Calculated properties

cubic Rb3P6N11 [P4132, #213] | r2SCAN meta-GGA | second-order elastic constant C11: 145 GPa | second-order elastic constant C12: 31.6 GPa | second-order elastic constant C44: 60.9 GPa
tetragonal lanthanum nickel gallium germanide (La2Ni4Ga3Ge) [P-4m2, #115] | r2SCAN meta-GGA | g(E_F): 0.66 per eV per atom